Calculated properties

| crystal | space group | case | theory | N(E) within ~0.4 eV of EF [states/eV per atom] |
|---|---|---|---|---|
| NbW | Imma | - | optB88-vdW | 0.695 |
| Mo₃SnS₇Te | P3m1 | +0.5% [11̄00] uniaxial strain | PBEsol | 0.103 |